Computed values

Formula  Symmetry  Functional  Remark  Result
film of Bi$_2$In$_4$S$_9$ (001) on InSb (110)  -  r2SCAN+rVV10  -  separation work 0.537 J/m²; closest atomic contact across the interface 2.47 Å; interfacial dipole 0.510 eV
KYS$_2$ (10$\bar{1}$4)/tetragonal BaTiO$_3$ (210) stack  -  r2SCAN+rVV10 with HSE06 band edges  -  VBM of KYS$_2$ relative to BaTiO$_3$ 0.849 eV; CBM of KYS$_2$ relative to BaTiO$_3$ 0.817 eV
film of LaTe (100) on SnTe (100)  -  r2SCAN+rVV10  this method failed a lab check: work of separation  separation work 0.961 J/m²
(10$\bar{1}$7) Y$_2$N surface  R$\bar{3}$m  r²SCAN  -  workfunction 3.00 eV
film of SiTe$_2$ (01$\bar{1}$1) on CrB$_4$ (101)  -  r2SCAN+rVV10  -  separation work 1.27 J/m²; closest atomic contact across the interface 2.04 Å; contact potential -1.16 eV
2D heterostructure Bi$_2$Se$_3$/HfSeS  -  r2SCAN+rVV10 with HSE06 band edges  -  CBM of Bi$_2$Se$_3$ relative to HfSeS -0.694 eV
Ba$_2$SnO$_4$ (001)/Pb$_2$ZrTiO$_6$ (110) [perovskite (100)] stack  -  r2SCAN+rVV10 with HSE06 band edges  -  VBM of Ba$_2$SnO$_4$ relative to Pb$_2$ZrTiO$_6$ -0.913 eV
film of hexagonal Co (10$\bar{1}$0) on LaOF (101)  -  r2SCAN+rVV10  this method failed a lab check: work of separation  separation work 1.36 J/m²
film of TiO$_2$ (112) [I4$_1$/amd] on AlInP$_2$ (112) [zincblende (110)]  -  r2SCAN+rVV10  -  separation work 0.849 J/m²; closest atomic contact across the interface 1.74 Å; interfacial dipole -0.0448 eV
V (110) on a X2 oxyorthosilicate-structured Y$_2$SiO$_5$ (001) substrate  -  r2SCAN+rVV10 with HSE06 band edges  -  φ$_{Bn}$ 2.13 eV
Mo0.5W0.5Te2 on GaTe  -  HSE06 with r2SCAN's spin-orbit shift  -  calculated band gap of GaTe 2.11 eV; calculated band gap of Mo$_{0.5}$W$_{0.5}$Te$_2$ 1.29 eV
film of Ga$_2$Se$_3$ (010) on La$_2$Hf$_2$O$_7$ (110)  -  r2SCAN+rVV10  -  separation work 0.759 J/m²; closest atomic contact across the interface 1.84 Å; interfacial dipole 1.21 eV
film of Pd (100) on ZnIn$_2$Te$_4$ (001), fit 2  -  r2SCAN+rVV10  -  closest atomic contact across the interface 2.57 Å; interfacial dipole 0.290 eV
hexagonal CdSe (10$\bar{1}$0)/Ag$_2$O$_3$ (110) stack  -  r2SCAN+rVV10 with HSE06 band edges  -  VBM of CdSe relative to Ag$_2$O$_3$ 0.879 eV; CBM of CdSe relative to Ag$_2$O$_3$ 0.636 eV
Te (10$\bar{1}$0)/BaF$_2$ (110) stack  -  r2SCAN+rVV10 with HSE06 band edges  -  VBM of Te relative to BaF$_2$ 4.45 eV; CBM of Te relative to BaF$_2$ -3.97 eV
P4/nmm BaHI(001) on P42/mnm MgF2(100)  -  r2SCAN+rVV10  -  separation work 0.375 J/m²; closest atomic contact across the interface 3.01 Å; interfacial dipole -0.0255 eV